We ran DFT-r2SCAN on Sr2ZrTiO6 [I4/m] and found that its distance to the next valence band is 0.00 eV. We ran DFT-r2SCAN on AsCa$_2$PZn [Cmc2$_1$] and found that its distance to the next valence band is 0.03 eV. We ran r²SCAN+rVV10 on Bi$_2$S$_4$Sr [Pnma] and found that its distance to the next valence band is 0.00 eV. We ran DFT-r2SCAN on calcium niobium oxynitride [Pmc2$_1$] and found that its distance to the next valence band is 0.05 eV. When Sc2Te3 [Fdd2] is calculated with r²SCAN+rVV10, the distance to the next valence band is 0.02 eV. We ran DFT-r2SCAN on AgSCN [C2/c] and found that its distance to the next valence band is 0.18 eV. When Ga$_2$STe$_2$ [Imm2] is calculated with r²SCAN+rVV10, the distance to the next valence band is 0.06 eV. We ran r²SCAN+rVV10 on C$_{18}$H$_{12}$N$_2$O$_2$ [P-1] and found that its distance to the next valence band is 1.50 eV.